Calculated properties

DFT (LDA) run on Ta₃Fe₂Cu in P4/mmm finished: density of states within about 0.2 eV of the Fermi level = 0.825 states/eV per atom, spin polarisation near the Fermi level = 37.02 %, largest spin moment on one atom = 0.894 μB
mTASK run on Ag₄Au₄Al in Cm finished: density of states within about 0.2 eV of the Fermi level = 0.252 states/eV per atom
SG4 run on CoPdAu₂Sn₄ in C2/m finished: density of states within about 0.2 eV of the Fermi level = 0.528 states/eV per atom
DFT (LDA) run on MnZn in P4/mmm finished: density of states within about 0.2 eV of the Fermi level = 0.840 states/eV per atom, mean Fermi velocity = 3.408 10⁵ m/s, spin polarisation near the Fermi level = -56.07 %, largest spin moment on one atom = 3.026 μB; vs measured: Mn0.50Zn0.50 (alloy, β1, CsCl type, Pm-3m): ordered moment 3.4 μB (for Mn, canted, total Mn moment, neutron diffraction)
TM run on UCo₂Ni₂Sn in Imm2, +3.6% (100) biaxial strain (remark: doubtful: the average over energy may be far from the value at the Fermi level itself, and can even change the other way) finished: density of states within about 0.2 eV of the Fermi level = 1.231 states/eV per atom
DFT (r2SCAN) run on Ti₂Co₃Ni₂Al₃ in P4mm, cell parameters taken from Ti₂Ru₃Ni₂Al₃ finished: density of states within about 0.2 eV of the Fermi level = 0.462 states/eV per atom, spin polarisation near the Fermi level = 34.93 %, largest spin moment on one atom = 1.520 μB
hybrid DFT (HSE06) run on Co₃Au₃Sn₂ in P4̄m2 finished: density of states within about 0.2 eV of the Fermi level = 0.210 states/eV per atom, spin polarisation near the Fermi level = 8.72 %, largest spin moment on one atom = 1.961 μB
hybrid DFT (HSE06) run on RuPt₆Ni in P4/mmm, cell parameters taken from RuIr₆Ni finished: density of states within about 0.2 eV of the Fermi level = 0.502 states/eV per atom, spin polarisation near the Fermi level = 11.64 %
DFT-PBEsol run on Pb2Sn2MgSe5 in R3m, on the lattice of Pb2Sn2MgS5 finished: density of states within about 0.2 eV of the Fermi level = 0.057 states/eV per atom
DFT (r2SCAN) run on cubic niobium-three-tin, (001) in-plane biaxial strain of +3%, no out-of-plane cell relaxation finished: density of states within about 0.2 eV of the Fermi level = 1.230 states/eV per atom, mean in-plane stress, positive in tension = 9.579 GPa
hybrid DFT (HSE06) run on Ti₂Ru₇ in Fmmm, +1.5% axial strain along [001] at fixed cross-section finished: density of states within about 0.2 eV of the Fermi level = 0.849 states/eV per atom, energy relative to the unstrained cell = 3.553 meV/atom, uniaxial stress, positive in tension = 5.258 GPa
HISS run on Mo₅Ag₂ in C2/m, cell parameters taken from Mo₅Cu₂ finished: density of states within about 0.2 eV of the Fermi level = 0.444 states/eV per atom
DFT-PBEsol run on ordered ZrSb₀.₅P₀.₅ in P6₃/mmc finished: density of states within about 0.2 eV of the Fermi level = 0.241 states/eV per atom
mBEEF run on Ta₂W₅ in C2/m finished: density of states within about 0.2 eV of the Fermi level = 0.392 states/eV per atom
DFT-PBEsol run on yttrium monosulphide (YS) in P6₃/mmc, relaxed from the NiAs structure type finished: density of states within about 0.2 eV of the Fermi level = 0.556 states/eV per atom, mean Fermi velocity = 4.684 10⁵ m/s, energy relative to the rocksalt structure = 128.2 meV/atom
DFT (r2SCAN) run on VMoB in Cmcm finished: density of states within about 0.2 eV of the Fermi level = 0.421 states/eV per atom